{"formula": "Al3Sc", "sg": "Pm-3m", "case": "free-standing 1.89 nm thick (111) film, 8 atomic layers, with 3.5 F atoms/nm² adsorbed in an ordered layer on the top face, 300 K, current along [10-1]", "xc": "PBEsol on rescaled r²SCAN geometries", "remark": "not checked against measurements", "ballistic conductance per width [G₀/nm]": 8.12, "ballistic conductance per cross-sectional area [×10¹⁵ S/m²]": 0.334, "ratio to the bulk's ballistic conductance per area": 0.580, "ratio to the bulk's conductivity (at the same constant relaxation time)": 0.298, "ratio to the clean film's ballistic conductance (along the same crystal direction)": 0.885}
{"formula": "gold (Au)", "sg": "Fm-3m", "case": "freestanding 1.19 nm (111) film, 5-atomic-layer film with current flowing along [1-21] at 300 K", "xc": "RPBE on rescaled r²SCAN geometries", "remark": "not checked against measurements", "ballistic conductance per width (Fermi level shifted by -0.2 eV) [G₀/nm]": 12.6, "ballistic conductance per width (Fermi level shifted by -0.1 eV) [G₀/nm]": 12.9, "ballistic conductance per width (Fermi level shifted by +0.1 eV) [G₀/nm]": 13.1, "ballistic conductance per width (Fermi level shifted by +0.2 eV) [G₀/nm]": 13.0}
{"formula": "RuSi", "sg": "Pm-3m", "case": "free-standing 0.41 nm thick (110) film, 2 atomic layers, 300 K, current along [1-10]", "xc": "RPBE on rescaled r²SCAN geometries", "remark": "not checked against measurements", "ballistic conductance per width (Fermi level shifted by -0.2 eV) [G₀/nm]": 6.05, "ballistic conductance per width (Fermi level shifted by -0.1 eV) [G₀/nm]": 5.45, "ballistic conductance per width (Fermi level shifted by +0.1 eV) [G₀/nm]": 5.22, "ballistic conductance per width (Fermi level shifted by +0.2 eV) [G₀/nm]": 5.49}
{"formula": "molybdenum (Mo)", "sg": "Im-3m", "case": "freestanding 1.1 nm (100) film, slab of 7 atomic layers, ordered H adlayer (10.1 atoms/nm²) on the top surface, 300 K, transport along [001]", "xc": "PBEsol on rescaled r²SCAN geometries", "remark": "not checked against measurements", "ballistic conductance per width (Fermi level shifted by -0.2 eV) [G₀/nm]": 11.6, "ballistic conductance per width (Fermi level shifted by -0.1 eV) [G₀/nm]": 12.5, "ballistic conductance per width (Fermi level shifted by +0.1 eV) [G₀/nm]": 13.1, "ballistic conductance per width (Fermi level shifted by +0.2 eV) [G₀/nm]": 12.4}
{"formula": "iridium monosilicide (IrSi)", "sg": "Pnma", "case": "freestanding 0.83 nm (100) film, 9-atomic-layer slab, both surfaces Si-terminated, unrelaxed spacing of 1.00 Å to the subsurface Ir layer, T = 300 K, transport along [001]", "xc": "RPBE on rescaled r²SCAN geometries", "remark": "not checked against measurements", "ballistic conductance per width [G₀/nm]": 6.01, "ballistic conductance per cross-sectional area [×10¹⁵ S/m²]": 0.554, "ratio to the bulk's ballistic conductance per area": 1.71, "ratio to the bulk's conductivity (at the same constant relaxation time)": 1.64}
{"formula": "molybdenum disilicide (MoSi2)", "sg": "I4/mmm", "case": "freestanding 2.96 nm (101) film, 30-atomic-layer slab, both surfaces Si-terminated, unrelaxed spacing of 0.99 Å to the subsurface Mo layer, T = 300 K, transport along [1-1-1]", "xc": "DFT (r2SCAN)", "remark": "not checked against measurements", "ballistic conductance per width (Fermi level shifted by -0.2 eV) [G₀/nm]": 7.63, "ballistic conductance per width (Fermi level shifted by -0.1 eV) [G₀/nm]": 7.84, "ballistic conductance per width (Fermi level shifted by +0.1 eV) [G₀/nm]": 7.82, "ballistic conductance per width (Fermi level shifted by +0.2 eV) [G₀/nm]": 6.87}
{"formula": "AlIr", "sg": "Pm-3m", "case": "freestanding 2.96 nm (110) film, 14-atomic-layer film with current flowing along [1-10] at 300 K", "xc": "PBEsol + non-self-consistent spin-orbit coupling on rescaled r²SCAN geometries", "remark": "not checked against measurements", "ballistic conductance per width (Fermi level shifted by -0.2 eV) [G₀/nm]": 9.94, "ballistic conductance per width (Fermi level shifted by -0.1 eV) [G₀/nm]": 9.81, "ballistic conductance per width (Fermi level shifted by +0.1 eV) [G₀/nm]": 9.86, "ballistic conductance per width (Fermi level shifted by +0.2 eV) [G₀/nm]": 11.0}
{"formula": "RuAl", "sg": "Pm-3m", "case": "free-standing 0.63 nm thick (110) film, 3 atomic layers, with 7.9 O atoms/nm² adsorbed in an ordered layer on the top face, 300 K, current along [001]", "xc": "DFT (r2SCAN)", "remark": "not checked against measurements; magnetic here, unlike the bulk, perhaps spuriously; functionals differ widely on its moments", "ballistic conductance per width (Fermi level shifted by -0.2 eV) [G₀/nm]": 9.84, "ballistic conductance per width (Fermi level shifted by -0.1 eV) [G₀/nm]": 8.59, "ballistic conductance per width (Fermi level shifted by +0.1 eV) [G₀/nm]": 8.37, "ballistic conductance per width (Fermi level shifted by +0.2 eV) [G₀/nm]": 7.41}
{"formula": "NiSi", "sg": "Pnma", "case": "free-standing 2.34 nm thick (010) film, 14 atomic layers, 300 K, current along [100]", "xc": "DFT (r2SCAN)", "remark": "not checked against measurements", "ballistic conductance per width (Fermi level shifted by -0.2 eV) [G₀/nm]": 15.8, "ballistic conductance per width (Fermi level shifted by -0.1 eV) [G₀/nm]": 16.2, "ballistic conductance per width (Fermi level shifted by +0.1 eV) [G₀/nm]": 17.8, "ballistic conductance per width (Fermi level shifted by +0.2 eV) [G₀/nm]": 19.1}
{"formula": "Ir", "sg": "Fm-3m", "case": "free-standing 1.11 nm thick (111) film, 5 atomic layers, 300 K, current along [10-1]", "xc": "PBEsol on rescaled r²SCAN geometries", "remark": "not checked against measurements", "ballistic conductance per width [G₀/nm]": 26.4, "ballistic conductance per cross-sectional area [×10¹⁵ S/m²]": 1.85, "ratio to the bulk's ballistic conductance per area": 0.905, "ratio to the bulk's conductivity (at the same constant relaxation time)": 0.738}
{"formula": "rhodium (Rh)", "sg": "Fm-3m", "case": "freestanding 0.88 nm (111) film, 4-atomic-layer film with current flowing along [1-21] at 300 K", "xc": "RPBE on rescaled r²SCAN geometries", "remark": "not checked against measurements", "ballistic conductance per width [G₀/nm]": 20.5, "ballistic conductance per cross-sectional area [×10¹⁵ S/m²]": 1.79, "ratio to the bulk's ballistic conductance per area": 0.793, "ratio to the bulk's conductivity (at the same constant relaxation time)": 0.702}
{"formula": "titanium disilicide (TiSi2)", "sg": "Fddd", "case": "freestanding 0.41 nm (010) film, a < b < c, 6 atomic layers thick, both surfaces Si-terminated, cut 0.72 Å above the next Ti plane, T = 300 K, transport along [100]", "xc": "RPBE on rescaled r²SCAN geometries", "remark": "not checked against measurements; partly reconstructed from the ideal cut; very sensitive to the Fermi level", "ballistic conductance per width [G₀/nm]": 1.23, "ballistic conductance per cross-sectional area [×10¹⁵ S/m²]": 0.229, "ratio to the bulk's ballistic conductance per area": 0.347, "ratio to the bulk's conductivity (at the same constant relaxation time)": 0.111}
{"formula": "Ru2Si", "sg": "Pnma", "case": "freestanding 0.62 nm (001) film, 10-atomic-layer slab, both surfaces Si-terminated, unrelaxed spacing of 0.24 Å to the subsurface Ru layer, T = 300 K, transport along [010]", "xc": "PBEsol on rescaled r²SCAN geometries", "remark": "not checked against measurements", "ballistic conductance per width (Fermi level shifted by -0.2 eV) [G₀/nm]": 5.82, "ballistic conductance per width (Fermi level shifted by -0.1 eV) [G₀/nm]": 4.84, "ballistic conductance per width (Fermi level shifted by +0.1 eV) [G₀/nm]": 6.28, "ballistic conductance per width (Fermi level shifted by +0.2 eV) [G₀/nm]": 6.72}
{"formula": "ruthenium (Ru)", "sg": "P63/mmc", "case": "freestanding 0.23 nm (10-10) film, 2 atomic layers, both surfaces Ru-terminated and cleaved 0.78 Å above the next layer, T = 300 K, transport along [0001]", "xc": "PBEsol on rescaled r²SCAN geometries", "remark": "not checked against measurements; the relaxation wasn't fully converged", "ballistic conductance per width (Fermi level shifted by -0.2 eV) [G₀/nm]": 5.47, "ballistic conductance per width (Fermi level shifted by -0.1 eV) [G₀/nm]": 6.04, "ballistic conductance per width (Fermi level shifted by +0.1 eV) [G₀/nm]": 6.04, "ballistic conductance per width (Fermi level shifted by +0.2 eV) [G₀/nm]": 6.09}
{"formula": "zirconium nitride (ZrN)", "sg": "Fm-3m", "case": "freestanding 0.65 nm (110) film, 4-atomic-layer film with current flowing along [1-10] at 300 K", "xc": "RPBE on rescaled r²SCAN geometries", "remark": "not checked against measurements; functionals differ widely on its moments", "ballistic conductance per width (Fermi level shifted by -0.2 eV) [G₀/nm]": 4.98, "ballistic conductance per width (Fermi level shifted by -0.1 eV) [G₀/nm]": 5.24, "ballistic conductance per width (Fermi level shifted by +0.1 eV) [G₀/nm]": 7.61, "ballistic conductance per width (Fermi level shifted by +0.2 eV) [G₀/nm]": 8.49}
{"formula": "cobalt disilicide (CoSi2)", "sg": "Fm-3m", "case": "freestanding 1.23 nm (111) film, 12-atomic-layer slab, both surfaces Si-terminated, unrelaxed spacing of 0.77 Å to the subsurface Co layer, T = 300 K, transport along [1-21]", "xc": "DFT (r2SCAN)", "remark": "not checked against measurements", "ballistic conductance per width (Fermi level shifted by -0.2 eV) [G₀/nm]": 13.4, "ballistic conductance per width (Fermi level shifted by -0.1 eV) [G₀/nm]": 13.4, "ballistic conductance per width (Fermi level shifted by +0.1 eV) [G₀/nm]": 12.1, "ballistic conductance per width (Fermi level shifted by +0.2 eV) [G₀/nm]": 10.6}